Within rev-vdW-DF2, an adlayer of RuCp on Ru(10-15) (1.69 nm² cell) (remark: not checked against measurements) is found to have an integral formation energy per adsorbate at 0.6 nm⁻², Ru(s)/CH₄(g)/H₂(g) references of 3.85 eV, an integral formation energy per adsorbate at 1.2 nm⁻², Ru(s)/CH₄(g)/H₂(g) references of 3.91 eV, an integral formation energy per adsorbate at 1.8 nm⁻², Ru(s)/CH₄(g)/H₂(g) references of 4.00 eV, an integral formation energy per adsorbate at 2.4 nm⁻², Ru(s)/CH₄(g)/H₂(g) references of 4.07 eV, an integral formation energy per adsorbate at 3.0 nm⁻², Ru(s)/CH₄(g)/H₂(g) references of 4.34 eV and an integral formation energy per adsorbate at 3.5 nm⁻², Ru(s)/CH₄(g)/H₂(g) references of 4.52 eV.